According to AM05, Cl4 Cs1 In2 Tl1 in P2/m has a lowest optical phonon at the zone centre (negative if imaginary) of -50.30 cm⁻¹. According to DFT-r2SCAN, Nb3Ni2 in I4/mmm has a lowest optical phonon at the zone centre (negative if imaginary) of 98.03 cm⁻¹.